1. hexagonal tantalum disilicide (TaSi2) [P6_222], Ir at the Ta position (IrTa): r2SCAN net Bader charge of iridium -1.17 e, local magnetic moment on Ir 0 μ_B, relaxation volume -4.1 Å³, minimum Ir-Si distance 2.58 angstrom, minimum Ir-Ta distance 3.24 angstrom
2. the transition state of the gas-phase abstraction AlF3 + GeH3 → AlF2 + GeH3F, doublet path: ωB97X-D3(BJ) Al-F distance (breaking bond) 1.88 angstrom, order of the breaking aluminum-fluorine bond from Mayer analysis 0.48, r(Ge–F) for the bond being formed 1.87 angstrom, Mayer bond order (MBO) of the Ge–F bond being formed 0.57
3. reaction Ni(iPr-dad)2* → Ni(iPr-dad)* + iPr-dad* on Al-terminated Ni2Al3(10-11), iPr-dad: 1,4-diisopropyl-1,4-diazabutadiene: harmonic transition-state theory on RPBE//rev-vdW-DF2 (remark: the surface itself rearranges; the path may rise further; only an estimate, as no saddle converged) log10 kb (s⁻¹ per site, unit coverages) at 300 °C -27.6
4. gaseous MoF4(NH2), name: amidotetrafluoromolybdenum: binary-encounter-Bethe (BEB) theory on Hartree-Fock orbitals with an ωB97M-V threshold (remark: not checked against measurements) electron-impact ionization rate constant (Maxwellian EEDF, Te = 2 eV) 5e-17 m³/s, electron-impact ionization rate constant (Maxwellian EEDF, Te = 3 eV) 5.3e-16 m³/s
5. an O vacancy near the interface of amorphous Al2O3 on amorphous SiO2, 6.1 Å into the amorphous SiO2 from interface 1, total charge 0, reaction: among the atoms of Si-Si + HF, a step that breaks F-H and forms Si-H and Si-F: r2SCAN (remark: one path at one site in one model; a more direct path may be much lower; may include a change elsewhere in the stack; not checked against measurements) reverse reaction barrier 4.26 eV
6. atomic F on the Al-terminated RuAl(100) surface, the most weakly bound atom of an adsorbed layer of 5.6 F atoms/nm² (4 per cell), with the others left on the surface, most stable site: rev-vdW-DF2 (remark: has an imaginary mode, so a lower structure may lie near) largest atomic displacement in the host lattice caused by all the cell's fluorine atoms together 0.19 angstrom, energy cost of the host-lattice distortion caused by all F atoms in the cell together 0.57 eV
7. aluminium fluoride (AlF3), Al knock-on, α-AlF3 structure, bonded to 6 F, 176-atom cell at 0 K, kicked along [0.3 0.7 -1 0.59], 9° from pointing at a bonded neighbour, on a line that passes 0.3 Å from the F atom 1.8 Å ahead, one trajectory after a recoil of 67.5 eV: RPBE on r2SCAN geometries (remark: not checked against measurements) stored defect energy after relaxation 5.60 eV
8. polar orthorhombic (Pca21) HfO2 with Sc on 9.38% of the cation sites and V on 9.38% of the cation sites, stress-free, one quasi-random Hf26Sc3V3O64 cell: r2SCAN+rVV10 effective coordination number of Sc 6.3, mean bond distance of Sc to its bonded neighbours 2.139 angstrom, effective coordination number of Hf 6.6, mean bond distance of Hf to its bonded neighbours 2.120 angstrom, effective coordination number of V 4.5, mean bond distance of V to its bonded neighbours 1.822 angstrom